Calculated properties

formula  symmetry  theory  bulk modulus [GPa]
V₂Pt₃  I4/mmm  GGA-PBEsol  268
NbSnPb  Cc  r²SCAN  96